Simulation summary

Compound	Case	Theory	Remark	Thermodynamically stable charge state over the entire 4H-SiC band gap [e]
an O vacancy near the interface of SiO2 on 4H-SiC(11-20)	4.4 Å into the amorphous SiO2 from interface 1, at a site bonded to 2 Si	HISS	one site in one model; shallow levels aren't counted	0.00